Simulation summary

Compound; Space group; System; Functional; Remark; γ_surf [J/m^2]
MnSiZr; Pnma, No. 62; (210) surface; DFT-r2SCAN; -; 1.89
B₄Ru; Pmmn, No. 59; (120) surface; DFT-r2SCAN; -; 2.42
BeCaO₅Y₂; Pna2₁, No. 33; (011) surface; DFT-r2SCAN; -; 1.47
MgN₂Sn; Pna2₁, No. 33; (100) surface; DFT-r2SCAN; -; 1.78
MnS₄Zn₃; I-42m, No. 121; (102) surface; r²SCAN+rVV10; -; 0.70
NSi₃V₅; P6₃/mcm, No. 193; (10-12) surface; DFT-r2SCAN; -; 2.42
BaN₂Th; R-3m, No. 166; (10-11) surface; DFT-r2SCAN; -; 0.79
dimer-phase Cs₃I₉Sb₂; -; (0001) surface; DFT-r2SCAN; -; 0.06
BrK₂NaO; P4/mmm, No. 123; (210) surface; DFT-r2SCAN; -; 0.38
AlMgO₄Sc; R3m, No. 160; (11-23) surface; DFT-r2SCAN; -; 1.69
CaAs2P; P-1; (100) surface; r²SCAN+rVV10; -; 0.58
GeS₄Tl₄; Cc, No. 9; (11-1) surface; DFT-r2SCAN; -; 0.10
LaP3O9·3H2O; P-6; (11-22) surface; r²SCAN+rVV10; perhaps lowered by a distortion; 0.60
F; Cmce, No. 64; (101) surface; r²SCAN+rVV10; -; 0.11
SbTi₅; C2/m, No. 12; (310) surface; DFT-r2SCAN; -; 1.57
Ca₂NbO₄; Pbam, No. 55; (101) surface; DFT-r2SCAN; -; 0.96
Li₃PdSr; I4mm, No. 107; (101) surface; DFT-r2SCAN; -; 0.47
ordered GaAs₀.₈₇₅P₀.₁₂₅; F-43m, No. 216; (331) surface; DFT-r2SCAN; may be polar; 0.93
Mo₇Ta; Immm, No. 71; (010) surface; DFT-r2SCAN; -; 3.04
ordered In₁.₅Ga₀.₅O₃; Ia-3, No. 206; (332) surface; DFT-r2SCAN; -; 1.13
perovskite O₃RhTb; -; (102) surface; r²SCAN+U; -; 2.02
Fe₂Ir; I4/mmm, No. 139; (101) surface; DFT-r2SCAN; -; 2.66
MgMnTe₂; P-4m2, No. 115; (100) surface; DFT-r2SCAN; -; 0.40
anti-CdI2-type CTa₂; -; (01-13) surface; DFT-r2SCAN; -; 3.27